Computed values

According to ωB97X-D3(BJ), gaseous ReO3 (name: rhenium trioxide) has a Hirshfeld charge on the Re atom of 0.87 e, a Hirshfeld charge on each O atom of -0.29 e, a Hirshfeld spin population on the Re atom of 0.95 and a Hirshfeld spin population on each O atom of 0.02.
According to ωB97X-D3(BJ), gaseous ReOF⁻ (doublet, anion of: fluorooxorhenium) has a Hirshfeld charge on the Re atom of -0.25 e, a Hirshfeld charge on the O atom of -0.42 e, a Hirshfeld charge on the F atom of -0.32 e, a Hirshfeld spin population on the Re atom of 1.04, a Hirshfeld spin population on the O atom of -0.04 and a Hirshfeld spin population on the F atom of 0.00.
According to ωB97X-D3(BJ), gaseous ReO2(OH)⁻ (doublet, anion of: hydroxodioxorhenium) has a Hirshfeld charge on the Re atom of 0.19 e, a Hirshfeld charge on each lone O on the central Re of -0.46 e, a Hirshfeld charge on the hydroxo ligand of -0.28 e, a Hirshfeld spin population on the Re atom of 0.84, a Hirshfeld spin population on each lone O on the central Re of 0.04 and a Hirshfeld spin population on the hydroxo ligand of 0.08.
At the ωB97X-D3(BJ) level, gaseous ReBr3⁺ (quartet, cation of: rhenium tribromide) shows a Hirshfeld charge on the Re atom of 0.53 e, a Hirshfeld charge on each Br atom of 0.15 e, a Hirshfeld spin population on the Re atom of 2.52 and a Hirshfeld spin population on each Br atom of 0.16.
At the ωB97X-D3(BJ) level, gaseous ReBr2⁺ (quintet, cation of: rhenium dibromide) shows a Hirshfeld charge on the Re atom of 0.72 e, a Hirshfeld charge on each Br atom of 0.14 e, a Hirshfeld spin population on the Re atom of 3.54 and a Hirshfeld spin population on each Br atom of 0.23.